Computed values

## trigonal GaAlP2 (space group P3m1), lattice fixed to that of GaAlAs2
DFT (PBEsol) results
elastic tensor component C33: 126.2 GPa
elastic tensor component C44: 37.63 GPa
Poisson's ratio from the Hill-averaged bulk and shear moduli: 0.156
polycrystalline longitudinal sound velocity: 6.119 km/s
v_t (polycrystal): 3.908 km/s
Debye temperature derived from elastic moduli: 450.8 K